r2SCAN meta-GGA run on monoclinic La2AuP2O(110) (C2/m), 4.0 Å film finished: EA = 2.59 eV
DFT (PBEsol) run on AuO (I41/a), (110) surface, 9.6 Å film finished: EA = 6.21 eV